DFT results

compound; symmetry; theory; result
Al5Ti3Ge2; #139; r²SCAN; E_f -0.4 eV/atom
lithium indium tungstate (LiInW2O8); #15; r2SCANh; computed energy gap 4.7 eV
LuB3O6; #5; r²SCAN; "modulus of elasticity in shear 25 GPa; Young's modulus (Y) 67 GPa"
Ra2SbBr; #141; HSEsol; volume per atom 45 Å³/atom
TiFe4MgO8; #12; r2SCAN+U; "maximum local moment m_max 3.76 μ_B; net magnetization 0.15 T; magnetic energy difference ΔE = E_other − EFM (lowest-energy other order) -114 meV per magnetic atom"
silver pertechnetate (AgTcO4); #121; r2SCAN+rVV10; E_f -1.2 eV/atom
V3LiO4; #139; r²SCAN; "maximum local moment m_max 1.87 μ_B; net magnetization 0.00 T"
Rb3CuF5; P4/mbm; r²SCAN; volume per atom 18 Å³/atom